First-principles data

compound  symmetry  system  method  result
nickel disulfide  Pnnm, #58  (100) surface, 18.1 Å thick layer  PBEsol+DMFT  largest long-lived d-shell local moment in the paramagnetic state 0.430 μB; maximum equal-time d-shell moment 1.121 μB; quasiparticle mass renormalization 1.759
MgYAu2  P4/mmm, #123  -  DFT-PBEsol  elastic modulus C44 38.54 GPa; ν_VRH 0.336; aggregate compressional wave velocity V_P 3.549 km/s; speed of sound (shear waves, polycrystal) 1.764 km/s; Debye characteristic temperature from elastic data 217.4 K
Zn4SSe3  Cm, #8  (010) surface, 3.9 Å thick layer  DFT-HSE06  E_vac − E_VBM 6.54 eV
MgVI4  P2/m, #10  atomically thin sheet, 1L  rVV10  E_vac − E_VBM 4.84 eV
BaNb5O8  P4/m, #83  neutral Va_Nb center (4-fold site), 28-site supercell  DFT-r2SCAN  average DOS within approximately ±0.4 eV of the Fermi level 0.244 states/eV per atom
HfFePtAl  F-43m, #216  -  PBEsol+DMFT  largest long-lived d-shell local moment in the paramagnetic state 1.179 μB; maximum equal-time d-shell moment 1.932 μB; quasiparticle mass renormalization 3.153
Sc2S  P63mc  neutral N interstitial, 24-atom cell  DFT-PBEsol  average DOS within approximately ±0.4 eV of the Fermi level 0.767 states/eV per atom
NiSnSb  Pmn21, #31  Co_Ni center, 1 of 8 replaced  PBEsol+DMFT  largest long-lived d-shell local moment in the paramagnetic state 0.129 μB; maximum equal-time d-shell moment 1.346 μB